DFT results

With r2SCAN+rVV10, we obtain for Sn2C3 in Imm2 a volumetric mass density of 6.715 g/cm3, a mean distance to the closest neighbouring atom of 1.987 angstrom, a unit-cell parameter a of 2.950 angstrom, a lattice parameter b of 2.956 angstrom, a lattice constant c of 31.02 angstrom and an avg. 1NN shell distance (Sn site) of 2.541 angstrom. With PET-OMAD-S (machine-learned potential), we obtain for Ge2SSe in P4/mmm (remark: without LO-TO splitting) a highest Γ-point phonon frequency of 118 cm^-1. With r2SCAN meta-GGA, we obtain for CaZrSiGeO7 in P1 (-0.8% biaxial strain in the (001) plane) a strain energy of 1.337 meV per atom and a direction-averaged in-plane stress σip (positive for tension) of -1.774 GPa. With SevenNet-0 (machine-learned potential), we obtain for In4GaPSb4 in Imm2 a lowest zone-centre optic mode frequency (negative when imaginary) of 31.29 cm^-1. Calculations on Ba2PdS in R-3m (constrained to the Ba2PdSe lattice) with MACE-MPA-0 (machine-learned potential) yield a B0 of 27 GPa. With r2SCAN meta-GGA, we obtain for Ag3GeS4 in Pmn21 (under uniaxial strain of -1% in the [001] direction) a mean atomic volume of 22.2 Å³/atom. With r2SCAN meta-GGA, we obtain for tetragonal CaTiO3 (under uniaxial strain of +1.6% in the [100] direction) a strain energy of 2.081 meV per atom and a stress along the uniaxial loading direction (positive for tension) of 3.964 GPa. With MS-PBEl, we obtain for Hf2Zr2S5Te3 in Pm (remark: doubtful: it includes the strain energy of another functional's geometry) an E_form of -1.29 eV per atom. With WC, we obtain for nickeline (NiAs) in P63/mmc (+3% biaxial strain in the (10-10) plane) a density of electronic states g(E) within roughly 0.2 eV on either side of the Fermi level of 0.570 states/eV per atom, an average electron speed at the Fermi level of 5.486 10⁵ m/s, a strain energy of 13.89 meV per atom and a direction-averaged in-plane stress σip (positive for tension) of 5.546 GPa. With HSEsol, we obtain for Cs2MoI3Br3 in P-3m1 a largest on-site spin moment of 1.782 μ_B. Calculations on Pb3GeSe4 in I4/mmm (constrained to the Pb3SnSe4 lattice) with vdW-DF-cx yield a calculated minimum direct energy gap of 0.370 eV. With MACE-MPA-0 (machine-learned potential), we obtain for InAl4PAs4 in R3m a Voigt–Reuss–Hill shear modulus of 31.54 GPa, a Young's modulus E in the Hill approximation of 83.16 GPa, a c11 of 129.7 GPa, a c12 of 55.66 GPa, a c13 of 44.72 GPa and a c33 of 136.8 GPa.